First-principles data

When $\mathrm{As_{Se}}$ (site 2 of 3) in SnSSe (P3m1) (1/12 substitution) is calculated with PBEsol+D3(BJ) (remark: doubtful: it includes the strain energy of another functional's geometry), the substitution energy is 1.47 eV.
When EuGa$_{4}$ (I4/mmm) is calculated with DFT (PBE), the formation energy is -0.45 eV per atom.